According to r²SCAN, an H atom (neighbours Zn at 1.66 Å (which has 3 O), Ga at 1.71 Å (3 O); nearest O at 2.71 and 2.80 Å) at an O vacancy holding one H (charge -1; as H on metal; the missing O was bonded to 1 Ga and 2 Zn; nearest metals Ga at 1.8 Å, Zn at 2.1 Å, In at 2.5 Å, Zn at 3.0 Å and Zn at 3.4 Å) in am-InGaZnO<sub>4</sub> (remark: such values missed their lab check, which had only other elements; a learned potential made the glass; metals trap two of the electrons, and in HSE06 such forms are almost never as stable as charge +1; includes a lasting rearrangement of the glass) has a quadrupole coupling C_Q of ²H of 0.069 MHz and a field-gradient asymmetry η of 0.34.